| Formula | Space group | Method | r2SCAN high-frequency relative permittivity |
|---|---|---|---|
| orthorhombic Ba$_{2}$LuHfHO$_{5}$ | Pmc2$_{1}$ | r2SCAN | 4.20 |